crystal & symmetry & functional & remark & E$_{form}$ [eV atom⁻¹] \\
\hline
FePtNiSi3 & Pmm2 & DFT-r2SCAN & - & -0.19 \\
Pd$_{4}$FeV & Cmmm, orthorhombic & MACE-MPA-0 (machine-learned potential) & - & -0.21 \\
AlNi$_{5}$As & P4/mmm, tetragonal & PET-OMat-S (machine-learned potential) & - & -0.35 \\
rubidium indium molybdate (RbInMo$_{2}$O$_{8}$) & P$\bar{3}$m1, trigonal & DFT-r2SCAN & - & -2.18 \\
SnCu$_{2}$Tl$_{2}$Se$_{4}$ & C2/m, monoclinic & mBEEF & doubtful: it includes the strain energy of another functional's geometry & -0.30 \\
BaCa3O4 & Pm-3m & DFT-PBEsol & - & -2.76 \\
AgMn$_{4}$C$_{2}$As & P$\bar{6}$m2, hexagonal & r2SCAN+rVV10 & - & -0.08 \\
SnTaZrS$_{6}$ & Cm, monoclinic & rVV10 & - & -1.09 \\
Mg2BeCd3Te6 & P3m1 & DFT (LDA) & doubtful: it includes the strain energy of another functional's geometry & -0.46 \\
Rb2LiNF6 & Fm-3m & SCAN+rVV10 & - & -1.81 \\
Ti5Ga6 & Cmmm & DFT-PBEsol & - & -0.45 \\
Cu$_{2}$RhSc$_{3}$Ge$_{3}$ & Amm2, orthorhombic & DFT-r2SCAN & - & -0.80 \\
Zr3TaGa2C2 & P-3m1 & DFT-PBEsol & - & -0.75 \\
Ba2P2O7 & C2/m & MACE-MPA-0 (machine-learned potential) & - & -2.86 \\
Ru$_{2}$Ba$_{2}$O$_{7}$ & Fd$\bar{3}$m, cubic & SevenNet-0 (machine-learned potential) & - & -1.56 \\
Fe4CoGe2 & R-3m & DFT-PBEsol & - & -0.15 \\